Calculations on the Rh(001)/P4mm-PbZr0.5Ti0.5O3(001)/Rh(001) junction in short circuit (16 cation planes thick, ending in (Zr,Ti)O2 below and PbO above, ordered alloy, fcc Rh strained to fit the film, single domain) with r2SCAN+rVV10 (remark: not checked against measurements; the electrode is strained by up to 6.0%; an interface reacted; such voltages were far off in lab checks, mostly with the wrong sign) yield a built-in potential difference at zero D field (electron SBH, top minus bottom) of 0.08 V.

Calculations on an O atom (bonded to 1 In and 3 Zn; 2.56 Å from the defect) at an O vacancy (charge +2; the missing O was bonded to 1 Ga and 3 Zn; nearest metals Zn at 2.3 Å, Zn at 2.5 Å, Zn at 2.6 Å, Ga at 2.8 Å and Zn at 3.2 Å) in a-In–Ga–Zn–O with cation ratio In:Ga:Zn = 1:3:6 with r2SCAN meta-GGA (remark: not checked against measurements; a learned potential made the glass; includes a lasting rearrangement of the glass; without the cell's charged background, about 0.2 eV higher per unit of positive charge; with the core hole its sign may differ) yield an initial-state O 1s core-level binding energy shift relative to the O average in the defect-free film of 0.23 eV and an O 1s BE shift (initial state only, same atom, defective minus pristine) of 0.45 eV.

Calculations on the reaction Al(N(CH3)2)(Cp)* → Al(N(CH3)2)* + (Cp)* on Al-terminated D023-ZrAl3(110) with r2SCAN+rVV10//rev-vdW-DF2 (remark: the same calculation in rev-vdW-DF2 missed its lab check) yield a forward activation barrier from the adsorbed reactant of 0.64 eV.

Calculations on a C atom (in C6H18AlN3; bonded to 3 H and N; C-N 1.49 Å; one of 2 alike) of reacted Al(NMe2)3 (turned into C6H18AlClN3 (with Cl from the slab, on Si)) on Cl-terminated Si(100)-(2×1) (one Cl per dimer atom) (coverage 0.85 per nm²) with r2SCAN ΔSCF on r2SCAN+rVV10 geometries (remark: its lab check passed, but had no case like this; other products may be lower) yield a binding energy Eb of the carbon 1s level with respect to the vacuum level of the surface without adsorbates (calibrated to one measured line) of 290.51 eV.

With TASK on r2SCAN geometries, we obtain for InAlP2 (P-4m2) with Se on 3.12% of the P sites (6.8×10²⁰ cm⁻³) (ordered alloy, periodic array of neutral dopants, at the undoped r2SCAN lattice, no spin-orbit coupling) (remark: not checked against measurements; the sampled k-points may miss some valleys) a Fermi level relative to the conduction band minimum of the undoped host at the same electron concentration with a jellium background of 0.170 eV.

With G0W0@ωB97X-D3(BJ)//ωB97X-D3(BJ), we obtain for gaseous CH2(SiCl3)2 (name: bis(trichlorosilyl)methane) a binding energy of occupied level 1, counted from the highest, with levels of like energy grouped of 11.8 eV, a binding energy of occupied level 2, counted from the highest, with levels of like energy grouped of 12.1 eV, a binding energy of occupied level 3, counted from the highest, with levels of like energy grouped of 12.4 eV, a binding energy of occupied level 4, counted from the highest, with levels of like energy grouped of 12.8 eV, a binding energy of occupied level 5, counted from the highest, with levels of like energy grouped of 13.1 eV and a binding energy of occupied level 6, counted from the highest, with levels of like energy grouped of 14.3 eV.

With transition-state theory on RPBE with r2SCAN+rVV10's prefactor, we obtain for Cr/Ag(111) (single adatom, B step, triangular microfacet) (remark: the same calculation in r2SCAN+rVV10 missed its lab check on barriers) a k_edge per path for hopping along the step foot (T = 25 °C) of 3.4e+08 s⁻¹, a k_edge per path for hopping along the step foot (T = 100 °C) of 1.9e+09 s⁻¹, a k_edge per path for hopping along the step foot (T = 250 °C) of 1.4e+10 s⁻¹ and a k_edge per path for hopping along the step foot (T = 400 °C) of 4.2e+10 s⁻¹.

Calculations on H2 adsorbed on Si-terminated tetragonal WSi2(112) precovered with 12.1 O per nm² (1.24 nm² cell) with optB88-vdW//rev-vdW-DF2 (remark: the same calculation in rev-vdW-DF2 missed its lab check on clean surfaces; the surface itself rearranges; may include a further rebuilding of the surface) yield a binding energy to the surface (negative if bound) of -0.12 eV and a ΔΔE_ads vs. clean surface (positive = weaker binding) of -0.04 eV.

With PBE0-D3(BJ) on r2SCAN+rVV10 geometries, we obtain for the reaction Si-O + HBr → Si-Br + H-O of one molecule with one Si-O bond in amorphous carbon-doped silicon oxide (SiCOH) with a methyl/Si molar ratio of one third (represented by Si30C10O55H30) (mean over 3 typical bonds) (remark: the same calculation in r2SCAN+rVV10 missed its lab check on reaction energies; the glass is a bond-switching model; at some sites the attacked bond doesn't fully break) an energy of reaction from the separated gas molecule and glass, negative when energetically favored of 1.16 eV.

With r2SCAN meta-GGA, we obtain for the (F_N–Zn_Ga) defect complex in wurtzite gallium mononitride (space group P6_3mc) (charge +1) an average partial charge from Bader analysis of 2 nitrogen atoms 4.1 Å away from the defect center of -1.60 e.

Calculations on Ge on Bi's site in rhombohedral Bi2Te3 (space group R-3m) with r2SCAN+rVV10 yield a QTAIM charge of the Ge atom with the defect in the -1 charge state of 0.42 e.

Calculations on a Zn atom (bonded to 4 O; 3.33 Å from the defect) at interstitial H (charge +1; as a hydroxyl; nearest metals Zn at 2.3 Å, Zn at 2.3 Å, Zn at 2.5 Å, Zn at 2.6 Å and Zn at 2.6 Å) in amorphous Ga-Zn oxide (Ga:Zn = 1:5) with HSE06 on r2SCAN geometries (remark: such values missed their lab check; a learned potential made the glass) yield a ⁶⁷Zn quadrupole coupling C_Q (eQV_zz/h) of 24.4 MHz.

Calculations on a C atom (in C6H8N, which has no bond to the surface; bonded to H and 2 C; one of 5 alike) of reacted aniline (turned into C6H8N (with H from the slab, with no bond to the surface)) on hydroxylated α-Al2O3(0001) surface with 5.1 terminal and 5.1 bridging OH groups per nm² (coverage 0.73 per nm²) with PBEsol ΔSCF on r2SCAN+rVV10 geometries (remark: not checked against measurements; other products may be lower) yield a C 1s binding energy shift referenced to the C bonded to H and 2 C in gas-phase C6H5NH2, average of 5 such atoms of 1.23 eV.

Calculations on a free-standing β-Ga2O3 (100) slab (C2/m phase) with 6 cation layers (indexed on a 12.2 × 3.0 × 5.8 Å cell, 2×1 cell, bare, doped with 2 Mg for Ga and 1 O vacancy per 35 Å² cell, dopants in the middle layers) with r2SCAN+rVV10 (remark: not checked against measurements) yield an effective coordination number averaged over Mg sites of 4.25, an avg. bond length (Mg) of 1.977 Å, an average Bader charge on the magnesium atoms of 1.67 e, a distance between the two closest Mg atoms of 2.92 Å, a d_min(Mg–V_O) of 2.07 Å and a mean bond-vector change far from the dopant atoms of 0.01 Å.

Calculations on the reaction Al(CH3)F2* → Al(CH3)F* + F* on Al/Ru-terminated RuAl(110) with harmonic transition-state theory on r2SCAN+rVV10//rev-vdW-DF2 (remark: the same calculation in rev-vdW-DF2 missed its lab check on barriers; the slab's lower magnetic state isn't used) yield a 200 °C forward rate constant, log10(k/s⁻¹) of 7.5, a 300 °C forward rate constant, log10(k/s⁻¹) of 8.7, a 400 °C forward rate constant, log10(k/s⁻¹) of 9.6, a log10 kb (s⁻¹ per site, unit coverages) at 300 °C of 13.1 and a log10 of the reaction probability per gas-surface collision at 300 °C of 0.0.

With HSE06 on r2SCAN geometries, we obtain for an O atom (bonded to 4 In; 3.90 Å from the defect) at an O vacancy (charge 0; the missing O was bonded to 4 In; nearest metals In at 1.7 Å, In at 2.1 Å, In at 2.1 Å, In at 2.3 Å and Ga at 3.3 Å) in amorphous In-Ga-Zn oxide (In:Ga:Zn = 3:2:1) (remark: such values missed their lab check; a learned potential made the glass) a ¹⁷O quadrupole coupling constant (C_Q) of 3.00 MHz.